First-principles data

Formula; Symmetry; Case; Functional; Remark; Result
zincite (zinc monoxide); -; (H_i + v_Zn) complex, charge +1, spin 1, about Cs symmetry, nucleus: O with 3 Zn at 1.93 Å and 1 H at 2.20 Å, 3.34 Å from the atom with the most spin; HSE06 hybrid DFT; -; p-orbital spin population in the atom's PAW sphere 0.055 electrons
transformation of HF plus GaCl2(AsH2)(H2O) into AsH3 plus GaFCl2(H2O) under aqueous conditions; -; un-ionized molecules at 1 M in pure water, without explicit solvation; LC-ωPBE-D3(BJ)/SMD//B3LYP-D4; "checked against only a few measurements; the continuum hydrates HF too weakly"; reaction free energy at 25 °C -33.2 kJ/mol
a-SiO2 (4.1 OH/nm²); -; 1,2,4-triazole adsorbed, 1.45 nm² supercell, gas pressure 10 Pa; transition-state theory on HSE06-D3(BJ)//r2SCAN+rVV10; "not checked against measurements; one patch of a glass that a learned potential made; the slab has a lower form"; log₁₀ of the equilibrium fractional surface coverage of the undissociated molecule at 250 °C, reactions excluded -1.9
bare Cu(111); -; "reaction MoCl5 → MoCl4* + Cl* at a full inhibitor layer of butylphosphonic acid (bound by BuPO3H2 → PC4H10O3* + ½ H2; 5.4 per nm²), 1.48 nm² cell, gas at 10 Pa"; transition-state theory on optB88-vdW//r2SCAN+rVV10; "not checked against measurements; a higher saddle may lie on the way; a lower path may exist; from a constrained structure, not a true saddle; the inhibitors move aside, over an unknown barrier; the top may be a constrained point on the way into the layer; with estimated vibrations"; log kb (base 10, backward reaction, s⁻¹) at 400 °C 4.7
Cu at the Al/TiN coincidence phase boundary with (111) planes facing each other and Ti-terminated TiN; -; solute replacing Al, d = 3.6 Å from the interface plane, solute density 1/0.90 nm⁻², coincidence cell 13:12, twist 16.1°, ε(TiN) = -1.7%, -1.7%; r2SCAN meta-GGA; "not checked against measurements; an idealized interface, with no sites tried inside the TiN"; segregation energy relative to a substitutional site in bulk Al (negative = favorable segregation) -0.18 eV
H_O (one H on an O site) in amorphous In-Ga-Zn oxide with In:Ga:Zn = 5:1:6; -; site-averaged; r2SCAN + transition-state theory; "a learned potential made the glass; not checked against measurements; in r2SCAN it would probably ionise first at some sites"; "log10 k_hop(100 °C) in s⁻¹, minimum-Ea H migration between metal cations, defect charge +1 -5.4; log10 k_hop(250 °C) in s⁻¹, minimum-Ea H migration between metal cations, defect charge +1 -0.2; log10 k_hop(400 °C) in s⁻¹, minimum-Ea H migration between metal cations, defect charge +1 2.8"
second transition state for hydrolysis of the Si–O bond in the SiO2 cluster model SiF3-OSiH3 in water; -; "3 further explicit waters, in pure water, associative path; at this point: H transfer"; B3LYP-D4/C-PCM; -; "length of the Si–O bond to the leaving group 1.652 Å; imaginary frequency magnitude 432 cm⁻¹"
wurtzite gallium mononitride; -; point defect K_Ga, charge state -2, free-carrier scattering neglected, defect concentration 1 × 10²⁰ cm⁻³, directionally averaged; r2SCAN + T-matrix and Boltzmann transport; "this method missed its lab check on dopants that give free carriers; the defect's scattering is probably a little low"; "κph at T = 200 K 129 W/mK; κph at T = 400 K 76.7 W/mK; κph at T = 600 K 57.3 W/mK"
gas-phase reaction e + SnH3(NiPr2) → SnH2(NiPr2) + H⁺ + 2e; -; -; PBE0-D3(BJ)//ωB97X-D3(BJ); not checked against measurements; 0 K thermochemical limit for the reaction 16.48 eV
H/Si(100)-(2×1) at one H per dimer atom; -; reaction Si-H* + RuO4 → Si-(RuO4·H)*, 1.18 nm² supercell; r2SCAN+rVV10; "this method missed its lab check on barriers; a lower path may exist; a lower, reacted state exists; an electron probably moves on adsorption"; ETS − EIS, with the adsorbed state as initial state (IS) 0.12 eV
aqueous B(OH)2-OB(OH)2 + H3PO4 reaction (B–O cleavage, B2O3 cluster model); -; 3 additional explicit H₂O, etchant at 1 mol L⁻¹, associative reaction path; r2SCAN-D4/SMD//B3LYP-D4; this method missed its lab check; "Gibbs free energy barrier at 25 °C (largest rise from the reactants or any preceding minimum) 39.4 kJ/mol; log₁₀(k_TST/s⁻¹) per bond (25 °C, [etchant] = 1 M) 5.9"
vacuum-separated Hf0.5Zr0.5O2 (100) slab containing 8 cation planes and constructed from the tetragonal structure (space group P42/nmc); -; bare 2×1 slab, Hf and Zr on alternating cation planes, indices based on a 3.6 × 3.6 × 5.2 Å unit cell; one-shot HSE06 on r2SCAN+rVV10 orbitals and geometries; not checked against measurements; parent-crystal ΔE vs. bulk monoclinic (P21/c) 125.5 meV per cation
hydrogenated amorphous silicon carbonitride (SiCN:H) with 39% H (modelled as Si36N22C28H54); -; reaction Si-CH3 + CH3OH → Si-OCH3 + CH4 of one molecule with one Si-CH3 bond, mean over 3 typical bonds; r2SCAN+rVV10; "this method missed its lab check on reaction energies; the glass is a bond-switching model"; overall reaction energy from the separated molecule and glass to the reacted glass and gaseous by-product (negative if exothermic) -1.35 eV
gas-phase dissociation SbH2(SMe)⁻ → SbH(SMe)⁻ + H; -; -; ωB97M-V//ωB97X-D3(BJ); not checked against measurements; energy of dissociation at 0 K 1.45 eV
H-terminated Si(001)-(2×1); -; "reaction SiH4(g) + H* → SiH3* + H2(g) (exchange with a surface group; the two bonds swap partners) at a surface Ge atom next to Si, 2.36 nm² surface cell"; r2SCAN+rVV10; -; d(Si-Ge) of the new bond, product 2.37 Å
Si(OEt)4 adsorbed on bare CoSi2(111), ending in a Si-Co-Si trilayer; -; adsorbed without dissociation, 0.91/nm²; r2SCAN+rVV10; not checked against measurements; adsorption energy (negative if bound) -1.71 eV
rhombohedral Al7Ca3Cu2; R-3m, no. 166; crystal structure from r2SCAN; r2SCAN + Boltzmann transport with a constant relaxation time; this method missed its lab check on Hall coefficients for a constant mean free path; "weak-field ordinary Hall coefficient at 295 K with the magnetic field along the a axis 0.570 ×10⁻¹⁰ m³/C; ordinary part of the weak-field Hall coefficient at 295 K for H//c (RH < 0 if electron-like) 2.41 ×10⁻¹⁰ m³/C; 295 K ordinary Hall coeff. (low field, avg. over directions, − for electrons, + for holes) 1.18 ×10⁻¹⁰ m³/C"
corundum (aluminum(III) oxide); -; point defect Cr_i; HSE06 hybrid DFT; the guest may have taken a host atom's site; "dNN(Cr–O) at q = +4 1.75 Å; dNN(Cr–O) at q = +3 1.90 Å"
tetragonal NbAs (niobium monoarsenide); I41md, no. 109; free-standing 0.45 nm thick (112) film, 4 atomic layers thick, inequivalent surfaces, Nb termination on top, current in the [1-10] direction at 300 K; r2SCAN meta-GGA; "not checked against measurements; gapped, so only thermal carriers conduct and the value is very unsure"; "conductance per unit width in the ballistic limit 0.0276 G₀/nm; ballistic conductance per unit cross-sectional area 0.0047 ×10¹⁵ S/m²; area-normalized ballistic conductance relative to bulk 0.0839; fraction of bulk conductivity at the same constant scattering time 0.0269"
gaseous ZrCpMe; -; name: (cyclopentadienyl)(methyl)zirconium; ωB97M-V//ωB97X-D3(BJ); not checked against measurements; "vertical ionization energy 5.80 eV; first adiabatic ionization energy 5.72 eV; electron affinity (vertical) 0.29 eV"
HCHO(ads) → HCO(ads) + H(ads) on CoAl(110) with mixed Al/Co termination; -; -; RPBE//rev-vdW-DF2; not checked against measurements; reaction energy at infinite separation of the adsorbed species -0.48 eV
surface dissociation step O2(ad) → 2 O(ad) on iridium(111) with a pre-existing oxygen coverage of 5.8 atoms per nm²; -; surface cell area 1.03 nm²; r2SCAN+rVV10//rev-vdW-DF2; not checked against measurements; reaction energy at infinite separation of the adsorbed species -2.07 eV
amorphous In-Zn oxide (In:Zn = 1:5); -; "Zn atom (bonded to 3 O; to 4 O without the defect; 2.80 Å from the defect) at an O vacancy holding one H (charge +1; as H on metal; the missing O was bonded to 4 Zn; nearest metals Zn at 1.9 Å, Zn at 2.0 Å, Zn at 2.0 Å, Zn at 2.8 Å and Zn at 3.1 Å)"; LAK on r2SCAN geometries; "such values missed their lab check; a learned potential made the glass"; C_Q (e²qQ/h) of ⁶⁷Zn 54.3 MHz
bixbyite In2O3; Ia-3; interstitial O next to interstitial O, charge +1, spin 1/2, about C1 symmetry, nucleus: In with 5 O at 2.06 to 2.20 Å, 3.02 Å from the atom with the most spin; HSE06 hybrid DFT; the isotropic part lacks core polarization; "Fermi contact hyperfine parameter a of ¹¹⁵In -30.8 MHz; anisotropic ¹¹⁵In hyperfine interaction constant b (A∥ = a + 2b) 2.61 MHz"
CHC overlayer on C54 TiSi2(131) (mixed Si/Ti termination, a < b < c); -; surface cell area 1.11 nm²; r2SCAN+rVV10//rev-vdW-DF2; "not checked against measurements; the surface itself rearranges; lies above a mixture of thinner and denser layers in rev-vdW-DF2"; average formation energy per adsorbate at a coverage of 7.2 nm⁻², relative to gas-phase CH4 and H2 3.51 eV
Si–N scission reaction between F⁻ and a water-solvated silicon nitride cluster (Si(NHSiH3)F2-NHSiH3); -; 3 additional explicit H₂O, etchant at 1 mol L⁻¹, associative reaction path; PBE0-D3(BJ)/SMD//B3LYP-D4; "this method missed its lab check; the change with temperature is unreliable; ωB97M-V's Si-N barriers are far below those from measured etch rates"; log₁₀(k_TST/s⁻¹) per bond (80 °C, [etchant] = 1 M) 2.8
aqueous Sn-O scission with OH⁻ as the etching species (Sn(OH)3-OSn(OH)3 cluster for SnO2); -; explicit solvation by 4 extra waters, 1 molar etchant, hydrolytic mechanism; r2SCAN-D4/SMD//B3LYP-D4; "this method missed its lab check; includes the metal's uptake of water; the metal may hold too few waters; forms with a further bridge, which can be much lower, were left out"; "Gibbs free energy of the reactant complex relative to the separated reactants at 25 °C -139.9 kJ/mol; ΔG(separated reactants → TS) at 25 °C for Sn–O rupture -99.4 kJ/mol; ΔG(separated reactants → product complex) at 25 °C -110.1 kJ/mol"
fluorinated monoclinic HfO2(-111), with 18.3 F per nm²; -; "surface Hf atom (bonded to 3 O and 4 F, and to O of the adsorbate; 2.1 Å below the adsorbate-free surface's top heavy atom) beside intact adsorbed iPrOH, coverage 0.76 per nm²"; HSE06 ΔSCF on r2SCAN+rVV10 geometries; "its lab check passed, but had no case like this; the surface is metastable, as it has a lower form; its calibration, in a metal, may not carry over; a bond of the surface opens; less sure for a transition metal in a compound"; Hf 4f7/2 core-level binding energy (CLBE, from the surface's pre-adsorption vacuum level, aligned to one measured peak) 24.92 eV
As dangling bond with one As, one Ga and one In back-bond near the Al2O3/As-terminated In0.5Ga0.5As(001) interface; -; 1.3 Å into the In0.5Ga0.5As from interface 1, the upper As-terminated (001) face of In0.5Ga0.5As against Al2O3, total charge 0, reaction: As-H + H2O → As-OH + H2; HSE06 hybrid DFT; "one path at one site in one model; an end point may not be fully relaxed; more than one step, with one saddle converged; not checked against measurements"; "forward energy barrier 1.72 eV; energy of the transition state relative to the final state 1.16 eV"
third transition state in the aqueous cleavage of the Hf-O bond of HfF3-OSi(OH)3 (a cluster model of a silicate of Hf) by H3PO4; -; "3 further explicit waters, etchant at 1 mol/L, a path on which the metal first binds the new group; at this point: H transfer"; B3LYP-D4/C-PCM; -; "length of the Hf–O bond to the leaving group 2.226 Å; imaginary frequency magnitude 523 cm⁻¹"
amorphous InGaZnO4 generated with a cooling rate of 3 K/ps; -; "O atom (bonded to 4 In and 1 Zn; 2.58 Å from the defect) at an O vacancy (charge 0; the missing O was bonded to 2 In and 1 Ga; nearest metals Ga at 1.5 Å, In at 1.8 Å, In at 2.4 Å, Zn at 3.2 Å and Zn at 3.2 Å)"; HSE06 on r2SCAN geometries; "such values missed their lab check; a learned potential made the glass"; NQCC C_Q for ¹⁷O -1.12 MHz
gaseous InCl(OtBu); -; name: (tert-butoxo)chloroindium; PBE0-D3(BJ)//ωB97X-D3(BJ); "not checked against measurements; the ion is at best metastable"; first adiabatic ionization energy 7.40 eV